one Al adatom on free-standing monolayer 1H-MoS2 with three vacant S columns around one ring by HSE06+rVV10 on r2SCAN+rVV10 geometries (remark: the same calculation in r2SCAN+rVV10 missed its lab check) → E_bind at the most favourable binding site, free-atom reference, positive when bound 4.31 eV, ΔETS for atom permeation, referenced to the gas-phase atom -3.31 eV, energy at the most stable site relative to an adatom on the pristine sheet -2.63 eV, transition-state energy for passing through the sheet, relative to an adatom on the pristine sheet -1.62 eV
a single Mo adatom on Ta(110) by RPBE (remark: the same calculation in r2SCAN+rVV10 missed its lab check on barriers) → hopping diffusion barrier E_hop along the lowest-barrier direction 0.611 eV